AlB2-type tantalum diboride (r2SCAN-relaxed structure) was studied in r²SCAN, where its resistivity–mean free path product for transport along a, constant-λ approximation equals 5.85 ×10⁻¹⁶ Ω m², its ρ₀λ product along c (constant mean free path approximation) equals 5.55 ×10⁻¹⁶ Ω m² and its resistivity scaling figure of merit ρλ (constant-λ approximation, from orientation-averaged σ) equals 5.75 ×10⁻¹⁶ Ω m².
Within r2SCAN+SOC, MgCu4In (F-43m, No. 216) (remark: not checked against measurements) is found to have a ρ₀λ figure of merit in the constant-mean-free-path approximation of 8.66 ×10⁻¹⁶ Ω m².